clinopyroxene ZnSiO$_3$ [C2/c] / r2SCAN / bulk modulus B$_0$ 87 GPa [experiment: bulk modulus 75 GPa (clinopyroxene HT-C2/c)]